DFT results

Within DD-PBE0 on HSE06 geometries, an oxygen divacancy (Vac_O–Vac_O) in monoclinic zirconia (P21/c, no. 14) (charge -1, spin 1/2, on the O site with 4 Zr at a mean 2.21 Å and the O site with 4 Zr at a mean 2.21 Å, about Ci symmetry, nucleus: Zr with 5 O at 2.06 to 2.26 Å, with the most spin, mean of 2 alike) (remark: not checked against measurements; the sign means little, as η is near 1) is found to have a quadrupole interaction constant eQV_zz/h for zirconium-91 of -24.1 MHz.